PbGe3Te4 [Pm]
functional: GW (G₀W₀@r2SCAN)
remark: doubtful: the cells may differ in a second way, such as a distortion that only some of them made, so their differences needn't come from the stated change
absorption edge at α = 10 μm⁻¹: 1.214 eV
power reflection coefficient at 589 nm: 55.24 %
optical constant n at 589 nm: 5.230
extinction coefficient at 589 nm: 2.815
optical constant n at 193 nm: 0.835
extinction coefficient at 193 nm: 1.994

CaSn2O5 [C2/c]
functional: AK13
hole conductivity effective mass (directional harmonic mean): 2.375 m0

YTi2N3 [I4/mmm], -1% biaxial strain in the (001) plane
functional: TM
average volume per atom: 11 Å3/atom

alpha-oxygen (O), C2/m before relaxation
functional: r2SCAN+D3(BJ)
net spin moment: 1.0 μ_B/atom

delta-VPO$_5$, uniaxial strain ε = -1% along [001]
functional: GGA-PBEsol
wavenumber of the lowest-lying optical phonon at the Brillouin zone centre (negative if imaginary): -41.26 cm⁻¹
average high-frequency dielectric constant: 4.039
directionally averaged long-wavelength refractive index: 2.010
birefringence (n$_e$ − n$_o$): 0.172

YLu2NbO7 [Cmcm]
functional: EV93
hole conductivity effective mass (directional harmonic mean): 2.292 m0

Ga6AsP5 [C222], +1.6% uniaxial strain along [010], other dimensions held
functional: PET-OMat-S (machine-learned potential)
total energy per atom referenced to zero strain: 1.938 meV atom⁻¹
axial stress under uniaxial loading (tensile positive): 1.821 GPa

C$_4$H$_9$PO$_4$S [Pc], uniaxial strain ε = +1% along [001]
functional: r2SCAN+D3(BJ)
hole conductivity effective mass (directional harmonic mean): 1.794 m0
total energy per atom referenced to zero strain: 0.027 meV atom⁻¹
axial stress under uniaxial loading (tensile positive): 0.157 GPa